| crystal | case | functional | remark | result |
|---|---|---|---|---|
| InCp adsorbed on amorphous InGaZnO4 with 6.9 OH per nm² | coverage 0.86 per nm², intact | r²SCAN+rVV10 | not checked against measurements; partly dissociated, with a bond stretched by over 18%; one small patch, and a learned potential made the glass; the surface is metastable, as it has a lower form | adsorption energy (negative if bound) -1.03 eV |
| N2H4 adsorbed on Mo(110) precovered with 2.7 CH2CHCH2 per nm² | 1.12 nm² cell | optB88-vdW//rev-vdW-DF2 | the same calculation in rev-vdW-DF2 missed its lab check on clean surfaces | adsorption energy (negative if bound) -1.13 eV; change in adsorption energy from the clean surface (positive if weaker) 0.58 eV |
| Ru(dmbd)(CO)3 adsorbed on Ru(0001) precovered with 1.3 dmbd per nm² | 1.59 nm² cell, dmbd: 2,3-dimethylbutadiene | optB88-vdW//rev-vdW-DF2 | the same calculation in rev-vdW-DF2 missed its lab check on clean surfaces; a ligand is bound by another atom than usual | adsorption energy (negative if bound) -3.68 eV |
| NH3 adsorbed on bare Ir(111) | coverage 0.98 per nm², intact | vdW-DF2 | the same calculation in r2SCAN+rVV10 missed its lab check | adsorption energy (negative if bound) -0.92 eV |
| SiMe3(NMe2) adsorbed on hydroxylated α-Al2O3(0001), with 15.3 bridging OH per nm² | coverage 0.73 per nm², intact | RPA+rSE@PBEsol//r²SCAN+rVV10 | not checked against measurements | adsorption energy (negative if bound) -0.73 eV |
| HBr(ads) on dehydrated amorphous SiO₂, 1.4 free OH per 100 Å², strained Si exposed | molecular adsorption, coverage 0.69 nm⁻² | RPBE-D3//r²SCAN+rVV10 | the same calculation in r2SCAN+rVV10 missed its lab check; one small patch, and a learned potential made the glass; the surface is metastable, as it has a lower form | adsorption energy (negative if bound) -0.35 eV |
| AlCl3 adsorbed on Al-terminated θ-CuAl2(001) precovered with 15.7 Al per nm² | slab area 1.46 × 10⁻¹⁴ cm² per cell | r²SCAN+rVV10//rev-vdW-DF2 | the same calculation in rev-vdW-DF2 missed its lab check on clean surfaces | adsorption energy (negative if bound) -1.81 eV; change in adsorption energy from the clean surface (positive if weaker) -0.01 eV |
| hexafluorobutadiene adsorbed on hydroxylated wurtzite ZnO(10-10), with 3.0 terminal OH, 3.0 bridging OH and 3.0 H2O per nm² | molecular adsorption, coverage 0.75 nm⁻² | ωB97M-V//r²SCAN+rVV10 | not checked against measurements; at best metastable, as a reacted form is lower in r2SCAN+rVV10 | adsorption energy (negative if bound) -0.51 eV |
| MoO2Cl2 adsorbed on fluorinated monoclinic HfO2(001), with 7.6 bridging F per nm² | coverage 0.95 per nm², intact | rev-vdW-DF2//r²SCAN+rVV10 | not checked against measurements; partly dissociated, with a bond stretched by over 18%; one of several forms of this termination; the surface is metastable, as it has a lower form | adsorption energy (negative if bound) -1.77 eV |
| SiCl₃N(CH₃)₂/TaSi₂(101̄2) (Si-terminated) | - | RPBE//rev-vdW-DF2 | the same calculation in rev-vdW-DF2 missed its lab check | adsorption energy (negative if bound) 0.39 eV; formation energy (against CH4(g), NH3(g), SiH4(g), HCl(g) and H2(g)) 0.20 eV |
| adsorption system of RuO₄ on hydroxylated ZrO₂(1̄11) (monoclinic phase), 4.5 bridging OH nm^-2 | molecular adsorption, coverage 0.75 nm⁻² | RPA@PBEsol//r²SCAN+rVV10 | not checked against measurements; a bond of the surface opens | adsorption energy (negative if bound) -1.20 eV |
| atomic F adsorbed on fluorinated β-Ga2O3(010), with 2.9 terminal F and 8.7 bridging F per nm² | coverage of 0.73 × 10¹⁴ cm⁻² | RPBE-D3//r²SCAN+rVV10 | not checked against measurements; the surface is metastable, as it has a lower form; a bond of the surface opens | adsorption energy (negative if bound) -1.38 eV; adsorption energy (against half a free F2 molecule) -0.40 eV |
| CH₂CO/Cu(111) adsorption system | - | RPBE//rev-vdW-DF2 | the same calculation in rev-vdW-DF2 missed its lab check | adsorption energy (negative if bound) 0.16 eV; formation energy (against CH4(g), H2O(g) and H2(g)) 4.11 eV |
| HCl adsorbed on AlN(101̄0) carrying a single NH₂ on every top-layer Al and a single H on every top-layer N | molecular adsorption, coverage 1.08 nm⁻² | ωB97M-V//r²SCAN+rVV10 | not checked against measurements; at best metastable, as a reacted form is lower in r2SCAN+rVV10 | adsorption energy (negative if bound) -0.18 eV |
| hexafluoroacetylacetone (enol) adsorbed on amorphous Si2N2O with 1.7 NH2, 3.4 OH and 3.4 NH per nm² | coverage 0.85 per nm², intact | RPBE-D3//r²SCAN+rVV10 | not checked against measurements; one small patch, and a learned potential made the glass; the surface is metastable, as it has a lower form; at best metastable, as a reacted form is lower in r2SCAN+rVV10 | adsorption energy (negative if bound) -0.20 eV |
| PH₃/rutile SnO₂(110), hydroxylated (terminal OH: 4.7 nm⁻², bridging OH: 4.7 nm⁻²) | molecular adsorption, coverage 0.78 nm⁻² | HSE06-D3//r²SCAN+rVV10 | not checked against measurements; depends on the slab's thickness | adsorption energy (negative if bound) -0.37 eV |
| Co(acac)2 adsorbed on Al/Co-terminated CoAl(110) precovered with 4.4 C2H5 per nm² | 1.6 nm² cell, acac: acetylacetonate | RPBE//rev-vdW-DF2 | the same calculation in rev-vdW-DF2 missed its lab check on clean surfaces | adsorption energy (negative if bound) 0.58 eV |
| benzaldehyde adsorbed on β-Si3N4(0001) with 6.0 NH2 and 6.0 NH per nm² | molecular adsorption, coverage 0.67 nm⁻² | r²SCAN+rVV10 | not checked against measurements | adsorption energy (negative if bound) -0.56 eV |
| SiMe3(OEt) adsorbed on 4H-SiC(0001), with one OH on each top Si atom | molecular adsorption, coverage 1.02 nm⁻² | r²SCAN+rVV10 | not checked against measurements; an idealized termination | adsorption energy (negative if bound) -0.59 eV |
| Si₂H₆ on an initially clean TiO₂(101) surface, anatase polymorph | molecular adsorption, coverage 0.86 nm⁻² | HSE06-D3//r²SCAN+rVV10 | not checked against measurements; at best metastable, as a reacted form is lower in r2SCAN+rVV10 | adsorption energy (negative if bound) -0.73 eV |
| acetylacetone (enol) adsorbed on bare C54-TiSi2(001) | coverage 0.64 per nm², intact | r²SCAN+rVV10 | not checked against measurements; the thin slab distorts; the surface is metastable, as it has a lower form | adsorption energy (negative if bound) -2.44 eV |
| EtSH adsorbed on Ge(100)-(2×1), with one H on each dimer atom | molecular adsorption, coverage 0.78 nm⁻² | ωB97M-V//r²SCAN+rVV10 | not checked against measurements | adsorption energy (negative if bound) -0.39 eV |
| NH₃ adsorbed on Rh(111) with an N precoverage of 6.0 nm⁻² | slab area 1.01 × 10⁻¹⁴ cm² per cell | optB88-vdW//rev-vdW-DF2 | the same calculation in rev-vdW-DF2 missed its lab check on clean surfaces; the layer has a lower arrangement that the search missed | adsorption energy (negative if bound) -1.40 eV; change in adsorption energy from the clean surface (positive if weaker) -0.27 eV |
| Ru(chd)(CO)3 adsorbed on Ru/Si-terminated CsCl-type RuSi(110) precovered with 12.9 Si per nm² | 1.7 nm² cell, chd: 1,3-cyclohexadiene | r²SCAN+rVV10//rev-vdW-DF2 | the same calculation in rev-vdW-DF2 missed its lab check on clean surfaces | adsorption energy (negative if bound) -0.77 eV; change in adsorption energy from the clean surface (positive if weaker) -0.02 eV |
| CF3 adsorbed on Si(100)-(2×1), with one H on each dimer atom | coverage 0.85 per nm², intact | rev-vdW-DF2//r²SCAN+rVV10 | not checked against measurements; at best metastable, as a reacted form is lower in r2SCAN+rVV10; a bond of the surface opens | adsorption energy (negative if bound) -0.88 eV |
| Si(nPr)(OMe)3 adsorbed on bare Cu2O(111) | molecular adsorption, coverage 0.81 nm⁻² | HSE06-D3//r²SCAN+rVV10 | not checked against measurements | adsorption energy (negative if bound) -2.36 eV |
| HF on a free-standing MoS₂ monolayer | molecular adsorption, coverage 0.72 nm⁻² | HSE06-D3//r²SCAN+rVV10 | not checked against measurements | adsorption energy (negative if bound) -0.16 eV |
| Ru(chd)(CO)3 adsorbed on Al-terminated RuAl(100) precovered with 4.3 C2H5 per nm² | 1.61 nm² cell, chd: 1,3-cyclohexadiene | rev-vdW-DF2 | this method missed its lab check on clean surfaces | adsorption energy (negative if bound) -0.66 eV; change in adsorption energy from the clean surface (positive if weaker) 0.59 eV |
| NiF₂ on the Ni/Si-terminated NiSi(010) surface (b < a < c setting) | - | RPBE//rev-vdW-DF2 | the same calculation in rev-vdW-DF2 missed its lab check; some starts fell apart, so it may be short-lived | adsorption energy (negative if bound) -2.33 eV; formation energy (against Ni(s), HF(g) and H2(g)) -0.28 eV |
| CH₂ adsorbed on a bare CoSi₂(111) slab with a Si-Co-Si surface trilayer | molecular adsorption, coverage 0.91 nm⁻² | vdW-DF2 | not checked against measurements | adsorption energy (negative if bound) -3.88 eV |
| Hf(NEtMe)4 adsorbed on a free sheet of graphene | molecular adsorption, coverage 0.77 nm⁻² | RPBE-D3//r²SCAN+rVV10 | not checked against measurements | adsorption energy (negative if bound) -0.82 eV |
| (CH₃)₃CNH₂ adspecies on the Si termination of tetragonal MoSi₂(112) | - | r²SCAN+rVV10//rev-vdW-DF2 | the same calculation in rev-vdW-DF2 missed its lab check | adsorption energy (negative if bound) -1.51 eV; formation energy (against CH4(g), NH3(g) and H2(g)) 1.42 eV |